DFT results

formula	space group	system	lab value	method	ionization potential [eV]
BiSbI6	R3	sheet, 1 layer	-	PBE+D3(BJ)	6.20
cubic caesium iodide(110) surface	-	d_slab = 13.2 Å	CsI (Pm-3m): ionisation energy = 6.45 eV (photoelectric threshold)	HSE06	5.64